{"compound": "WTe3Se8", "space_group": "#166", "method": "r2SCAN+rVV10", "remark": "doubtful: the average over energy may be far from the value at the Fermi level itself, and can even change the other way", "density of states within about 0.4 eV of the Fermi level [states/eV per atom]": 0.353}
{"compound": "α-CV2", "method": "HSE", "density of states within about 0.4 eV of the Fermi level [states/eV per atom]": 0.346}
{"compound": "ZrCoSi", "space_group": "#62", "system": "-3% biaxial strain in the (100) plane", "method": "HISS", "density of states within about 0.4 eV of the Fermi level [states/eV per atom]": 0.424, "energy relative to the unstrained cell [meV/atom]": 33.51, "mean in-plane stress, positive in tension [GPa]": -13.03}
{"compound": "ZrRuSi", "space_group": "#62", "system": "+2.4% uniaxial strain along [001]", "method": "GGA-PBEsol", "density of states within about 0.4 eV of the Fermi level [states/eV per atom]": 0.588, "energy relative to the unstrained cell [meV/atom]": 3.151, "uniaxial stress, positive in tension [GPa]": 2.647}
{"compound": "Ba2LuBiO6", "space_group": "#123", "system": "P4/mmm order with 33% unlike pairs", "method": "TASK", "density of states within about 0.4 eV of the Fermi level [states/eV per atom]": 0.148}
{"compound": "TaCoIr", "space_group": "#25", "method": "mTASK", "density of states within about 0.4 eV of the Fermi level [states/eV per atom]": 0.508}
{"compound": "ZrTi5S8", "space_group": "#65", "system": "-1.5% uniaxial strain along [001]", "method": "optB88-vdW", "density of states within about 0.4 eV of the Fermi level [states/eV per atom]": 0.746}
{"compound": "MnIr2Zn", "space_group": "R-3m", "method": "SOGGA11", "density of states within about 0.4 eV of the Fermi level [states/eV per atom]": 0.638, "largest spin moment on one atom [μB]": 3.050}
{"compound": "BaSb4O6", "space_group": "#123", "system": "on the lattice of BaV4O6", "method": "r²SCAN", "density of states within about 0.4 eV of the Fermi level [states/eV per atom]": 0.173, "shear modulus (Hill average) [GPa]": 105.6, "Young's modulus (Hill average) [GPa]": 293.9, "elastic constant C11 [GPa]": 709.6, "elastic constant C12 [GPa]": 348.0, "elastic constant C13 [GPa]": 344.4}
{"compound": "Co2Pt2Ni3Al7", "space_group": "#123", "system": "+1% biaxial strain in the (001) plane", "method": "GGA-PBEsol", "density of states within about 0.4 eV of the Fermi level [states/eV per atom]": 0.472, "energy relative to the unstrained cell [meV/atom]": 1.085, "mean in-plane stress, positive in tension [GPa]": 0.976}
{"compound": "Zn4InPbSi2As8", "space_group": "#38", "system": "-1% uniaxial strain along [010]", "method": "GGA-PBEsol", "density of states within about 0.4 eV of the Fermi level [states/eV per atom]": 0.298, "energy relative to the unstrained cell [meV/atom]": 0.443, "uniaxial stress, positive in tension [GPa]": -0.530}
{"compound": "C4N5S3", "space_group": "#2", "system": "at 4.5 GPa", "method": "PBEsol+D3", "density of states within about 0.4 eV of the Fermi level [states/eV per atom]": 0.149}
{"compound": "MnCo3Ga2", "space_group": "P-3m1", "method": "GGA-PBEsol", "density of states within about 0.4 eV of the Fermi level [states/eV per atom]": 0.651, "largest spin moment on one atom [μB]": 2.798}
{"compound": "TaNbS4", "space_group": "#164", "system": "+1% biaxial strain in the (0001) plane", "method": "SCAN+rVV10", "density of states within about 0.4 eV of the Fermi level [states/eV per atom]": 0.666}
{"compound": "HfSn3S4Se2Te2", "space_group": "#8", "system": "-2.4% biaxial strain in the (001) plane, other dimensions held", "method": "rev-vdW-DF2", "density of states within about 0.4 eV of the Fermi level [states/eV per atom]": 0.276, "energy relative to the unstrained cell [meV/atom]": 7.648, "mean in-plane stress, positive in tension [GPa]": -1.968}
{"compound": "NbMoSe4", "space_group": "P-3m1", "method": "AM05", "density of states within about 0.4 eV of the Fermi level [states/eV per atom]": 0.400}